Computed values

According to r2SCAN+rVV10//rev-vdW-DF2, the reaction Ir(hfac)(CO)2* → Ir(CO)2* + hfac* on Ir(211) precovered with 2.2 B per nm² (1.82 nm² cell, hfac: hexafluoroacetylacetonate) (remark: the same calculation in rev-vdW-DF2 missed its lab check on clean surfaces' barriers; DFT didn't follow the whole path) has a forward activation barrier from the adsorbed reactant of 0.81 eV and a transition-state energy referenced to the vapor-phase reactant of -3.08 eV.
At the RPBE//rev-vdW-DF2 level, the reaction Ru(CO)5* → Ru(CO)4* + CO* on Ru(0001) precovered with 7.5 NH per nm² (1.59 nm² cell) (remark: a ligand is bound by another atom than usual; an adsorbed state may be short-lived; it may split as it lands; the layer has a lower arrangement that the search missed; the top lies below the separated reactants or products) shows a forward activation barrier from the adsorbed reactant of -0.04 eV.
According to rev-vdW-DF2, the reaction Al(N(CH3)2)* → Al* + N(CH3)2* on Al/Cu-terminated θ-CuAl2(101) (remark: this method missed its lab check) has a forward activation barrier from the adsorbed reactant of 0.53 eV.
According to rev-vdW-DF2, the reaction MoO2(acac)2* → MoO2(CH3C(O)CC(CH3)O)(acac)* + H* on Mo(110) precovered with 9.1 CO per nm² (1.75 nm² cell, acac: acetylacetonate) (remark: this method missed its lab check on clean surfaces' barriers) has a forward activation barrier from the adsorbed reactant of 0.71 eV, a transition-state energy referenced to the vapor-phase reactant of -3.07 eV and a transition-state energy relative to that on the clean surface, both referenced to the gas phase of 2.34 eV.
According to RPBE//rev-vdW-DF2, the reaction Rh(EtCp)(chd)* → Rh(cyclo[C(CHCH3)CHCHCHCH])(chd)* + H* on Rh(211) precovered with 7.9 NH per nm² (1.78 nm² cell, chd: 1,3-cyclohexadiene) (remark: the reactant is unbound in this method, so this means little) has a forward activation barrier from the adsorbed reactant of 0.99 eV.
At the optB88-vdW//rev-vdW-DF2 level, the reaction Al(C2H5)2(dmap)* → Al(C2H5)2* + dmap* on Al-terminated NiAl(100) (dmap: 1-dimethylamino-2-propoxide) (remark: the same calculation in rev-vdW-DF2 missed its lab check) shows a forward activation barrier from the adsorbed reactant of 0.40 eV and a transition-state energy referenced to the vapor-phase reactant of -2.02 eV.
At the rev-vdW-DF2 level, the reaction Co(acac)3* → Co(CH3C(O)CHC(CH2)O)(acac)2* + H* on Si-terminated CoSi2(111) precovered with 2.0 acac per nm² (1.49 nm² cell, acac: acetylacetonate) (remark: this method missed its lab check on clean surfaces' barriers) shows a forward activation barrier from the adsorbed reactant of 1.30 eV and a transition-state energy referenced to the vapor-phase reactant of 0.38 eV.
According to optB88-vdW//rev-vdW-DF2, the reaction Al(N(CH3)2)2(Cp)* → Al(N(CH3)2)(Cp)* + N(CH3)2* on Al/Cu-terminated η2-CuAl(001) (axes b < c < a) (remark: the same calculation in rev-vdW-DF2 missed its lab check; an adsorbate's ring lies on the surface, and has nearly left its metal) has a forward activation barrier from the adsorbed reactant of 0.82 eV.
According to rev-vdW-DF2, the reaction Al(C2H5)3* → Al(C2H5)2* + C2H5* on Al-terminated RuAl(100) precovered with 1.9 dmbd per nm² (1.61 nm² cell, dmbd: 2,3-dimethylbutadiene) (remark: this method missed its lab check on clean surfaces' barriers; the layer rearranges into a higher form than its reference, and a lower one may exist) has a forward activation barrier from the adsorbed reactant of 1.51 eV and a transition-state energy referenced to the vapor-phase reactant of 0.56 eV.